Calculated properties

Task: estimate the HSE06 on r2SCAN geometries result for an O atom (bonded to 1 Ga and 2 Zn; 2.87 Å from the defect) at interstitial H (charge -1; as H on metal; nearest metals Zn at 1.6 Å, Zn at 1.8 Å, Zn at 3.3 Å, Ga at 3.4 Å and Ga at 3.7 Å) in amorphous InGaZnO4 with a low mass density of 5.24 g cm⁻³ (remark: such values missed their lab check; a learned potential made the glass; usually not the lowest form at this charge).
Answer: ¹⁷O quadrupole coupling C_Q (eQV_zz/h) 4.69 MHz

Q: What does rev-vdW-DF2//r2SCAN+rVV10 give for the ligand transfer F* + Si(CH3)4 → CH3* + SiF(CH3)3, which hands CH3 to a top Hf atom (originally bonded to 5 F and 1 O) on amorphous-phase HfO2, θ(F) = 6.7 nm⁻² (1.19 nm² cell) (remark: r2SCAN+rVV10 missed its lab check on barriers; one patch of a glass that a learned potential made; the surface is metastable, as it has a lower form)?
A: The activation barrier relative to the adsorbed state is 1.96 eV, the energy of the transition state relative to the isolated reactants is 1.44 eV, the E_TS − E_products(ads) is 1.01 eV and the highest overall barrier between any state and a later state, with the desorption step counted is 1.96 eV.

Q: What does RPBE//r2SCAN+rVV10 give for the reaction O-SiMe2(NMe2)* + MeOH → O-SiMe2(OMe)* + HNMe2 (co-reactant's ligand exchange; following O-H* + SiMe2(NMe2)2 → O-SiMe2(NMe2)* + HNMe2; the grafted Si is bonded to one O of the surface) on α-cristobalite SiO2(101) with 4.9 single silanols per nm² (1.63 nm² cell) (remark: not checked against measurements; the by-product is still bonded)?
A: The reaction energy to the adsorbed product state, referenced to the separated reactants, before desorption is 1.13 eV.

Q: What does r2SCAN+rVV10 on rescaled rev-vdW-DF2 geometries give for one Si atom filling a monovacancy 4.6 Å beneath the Ru(10-10) surface (remark: the same calculation in rev-vdW-DF2 missed its lab check on pure metals)?
A: The E_f(Si_Ru) with respect to solid Si and Ru is -0.36 eV.